Computed values

BaYCoMnO5 in Cm
functional: r2SCAN+U
first moment of the normalized barium partial phonon density of states: 98 cm^-1
first moment of the normalized yttrium partial phonon density of states: 164 cm^-1
first moment of the normalized cobalt partial phonon density of states: 225 cm^-1
first moment of the normalized manganese partial phonon density of states: 267 cm^-1
first moment of the normalized oxygen partial phonon density of states: 346 cm^-1